{"formula": "K2NiF4-type Sr2MnO4", "xc": "r2SCAN+U", "one-dimensional r.m.s. amplitude of vibration of strontium atoms at 0 K [angstrom]": 0.037, "one-dimensional r.m.s. amplitude of vibration of manganese atoms at 0 K [angstrom]": 0.034, "one-dimensional r.m.s. amplitude of vibration of oxygen atoms at 0 K [angstrom]": 0.057}
{"formula": "Na2Mg2FeH8", "sg": "Pbam", "xc": "r²SCAN", "one-dimensional r.m.s. amplitude of vibration of sodium atoms at 0 K [angstrom]": 0.071, "one-dimensional r.m.s. amplitude of vibration of magnesium atoms at 0 K [angstrom]": 0.057, "one-dimensional r.m.s. amplitude of vibration of iron atoms at 0 K [angstrom]": 0.042, "one-dimensional r.m.s. amplitude of vibration of hydrogen atoms at 0 K [angstrom]": 0.143}
{"formula": "Sr2CuCl6", "sg": "P21/c", "xc": "r2SCAN+rVV10", "one-dimensional r.m.s. amplitude of vibration of strontium atoms at 0 K [angstrom]": 0.047, "one-dimensional r.m.s. amplitude of vibration of copper atoms at 0 K [angstrom]": 0.052, "one-dimensional r.m.s. amplitude of vibration of chlorine atoms at 0 K [angstrom]": 0.060}
{"formula": "MgAgSb", "sg": "F-43m", "xc": "r2SCAN+rVV10", "one-dimensional r.m.s. amplitude of vibration of magnesium atoms at 0 K [angstrom]": 0.067, "one-dimensional r.m.s. amplitude of vibration of silver atoms at 0 K [angstrom]": 0.046, "one-dimensional r.m.s. amplitude of vibration of antimony atoms at 0 K [angstrom]": 0.041}
{"formula": "TaTe4", "sg": "P4/ncc", "xc": "r2SCAN+rVV10", "one-dimensional r.m.s. amplitude of vibration of tantalum atoms at 0 K [angstrom]": 0.031, "one-dimensional r.m.s. amplitude of vibration of tellurium atoms at 0 K [angstrom]": 0.038}
{"formula": "La(SH)3", "sg": "P63/m", "xc": "r²SCAN", "one-dimensional r.m.s. amplitude of vibration of lanthanum atoms at 0 K [angstrom]": 0.039, "one-dimensional r.m.s. amplitude of vibration of hydrogen atoms at 0 K [angstrom]": 0.178, "one-dimensional r.m.s. amplitude of vibration of sulfur atoms at 0 K [angstrom]": 0.059}
{"formula": "Ba2CuTaO6", "sg": "Fm-3m", "xc": "r²SCAN", "one-dimensional r.m.s. amplitude of vibration of barium atoms at 0 K [angstrom]": 0.033, "one-dimensional r.m.s. amplitude of vibration of copper atoms at 0 K [angstrom]": 0.036, "one-dimensional r.m.s. amplitude of vibration of tantalum atoms at 0 K [angstrom]": 0.026, "one-dimensional r.m.s. amplitude of vibration of oxygen atoms at 0 K [angstrom]": 0.057}
{"formula": "In2SnTeO8", "sg": "Cmmm", "xc": "r²SCAN", "one-dimensional r.m.s. amplitude of vibration of indium atoms at 0 K [angstrom]": 0.032, "one-dimensional r.m.s. amplitude of vibration of tin atoms at 0 K [angstrom]": 0.031, "one-dimensional r.m.s. amplitude of vibration of tellurium atoms at 0 K [angstrom]": 0.027, "one-dimensional r.m.s. amplitude of vibration of oxygen atoms at 0 K [angstrom]": 0.055}
{"formula": "Rb2S2", "sg": "Immm", "xc": "r2SCAN+rVV10", "one-dimensional r.m.s. amplitude of vibration of rubidium atoms at 0 K [angstrom]": 0.056, "one-dimensional r.m.s. amplitude of vibration of sulfur atoms at 0 K [angstrom]": 0.067}
{"formula": "TaMnP", "sg": "Pnma", "xc": "r²SCAN", "one-dimensional r.m.s. amplitude of vibration of tantalum atoms at 0 K [angstrom]": 0.028, "one-dimensional r.m.s. amplitude of vibration of manganese atoms at 0 K [angstrom]": 0.038, "one-dimensional r.m.s. amplitude of vibration of phosphorus atoms at 0 K [angstrom]": 0.042}
{"formula": "BaY2NiO5", "sg": "Immm", "xc": "r2SCAN+U", "one-dimensional r.m.s. amplitude of vibration of barium atoms at 0 K [angstrom]": 0.039, "one-dimensional r.m.s. amplitude of vibration of yttrium atoms at 0 K [angstrom]": 0.034, "one-dimensional r.m.s. amplitude of vibration of nickel atoms at 0 K [angstrom]": 0.040, "one-dimensional r.m.s. amplitude of vibration of oxygen atoms at 0 K [angstrom]": 0.060}
{"formula": "H3O2", "sg": "C2/c", "xc": "r2SCAN+rVV10", "one-dimensional r.m.s. amplitude of vibration of hydrogen atoms at 0 K [angstrom]": 0.137, "one-dimensional r.m.s. amplitude of vibration of oxygen atoms at 0 K [angstrom]": 0.082}
{"formula": "Pb3P4O13", "sg": "P-1", "xc": "r²SCAN", "one-dimensional r.m.s. amplitude of vibration of lead atoms at 0 K [angstrom]": 0.037, "one-dimensional r.m.s. amplitude of vibration of phosphorus atoms at 0 K [angstrom]": 0.043, "one-dimensional r.m.s. amplitude of vibration of oxygen atoms at 0 K [angstrom]": 0.064}
{"formula": "Ca3ZnGe5O14", "sg": "P321", "xc": "r²SCAN", "one-dimensional r.m.s. amplitude of vibration of calcium atoms at 0 K [angstrom]": 0.051, "one-dimensional r.m.s. amplitude of vibration of zinc atoms at 0 K [angstrom]": 0.043, "one-dimensional r.m.s. amplitude of vibration of germanium atoms at 0 K [angstrom]": 0.038, "one-dimensional r.m.s. amplitude of vibration of oxygen atoms at 0 K [angstrom]": 0.060}
{"formula": "Y2GeO5", "sg": "P21/c", "xc": "r²SCAN", "one-dimensional r.m.s. amplitude of vibration of yttrium atoms at 0 K [angstrom]": 0.035, "one-dimensional r.m.s. amplitude of vibration of germanium atoms at 0 K [angstrom]": 0.034, "one-dimensional r.m.s. amplitude of vibration of oxygen atoms at 0 K [angstrom]": 0.057}
{"formula": "BiGaAlSe4", "sg": "P4/nnc", "xc": "r2SCAN+rVV10", "one-dimensional r.m.s. amplitude of vibration of bismuth atoms at 0 K [angstrom]": 0.037, "one-dimensional r.m.s. amplitude of vibration of gallium atoms at 0 K [angstrom]": 0.045, "one-dimensional r.m.s. amplitude of vibration of aluminum atoms at 0 K [angstrom]": 0.053, "one-dimensional r.m.s. amplitude of vibration of selenium atoms at 0 K [angstrom]": 0.045}